Simulation summary

Ru occupying an Al site at the coincidence-site-lattice Σ7 (321)[-111] symmetric tilt boundary in CsCl-type NiAl, solute swapped for an Al atom 2.1 Å from the plane of the boundary, one per 0.92 nm² of boundary area by r2SCAN (remark: not checked against measurements) -> segregation energy from a substitutional site in bulk NiAl (negative if bound) -0.53 eV
Ni-site Ru at the coincidence interface of NiAl(110) on O-terminated α-quartz SiO<sub>2</sub>(0001), substituting for Ni 1.5 Å from the interface plane, one solute atom per 1.74 nm², matched at 15:8 surface cells, rotated by 30°, SiO<sub>2</sub> strained by 2.9% and 0.8% by r2SCAN (remark: not checked against measurements; an idealized interface, with no sites tried inside the SiO2; the partner has distorted) -> segregation energy from a substitutional site in bulk NiAl (negative if bound) -0.35 eV
Al substituting for Ni at the coincidence interface of NiAl(110) with N-terminated wurtzite AlN(000-1), substituting on the most compressed Ni site, one antisite atom per 0.93 nm², matched at 8:11 surface cells, rotated by 12.4°, AlN strained by 3.7% and -2.7% by r2SCAN (remark: not checked against measurements; an idealized interface, with no sites tried inside the AlN; the antisite atom relaxes over 1 Å off that site) -> segregation energy from a substitutional site in bulk NiAl (negative if bound) -1.69 eV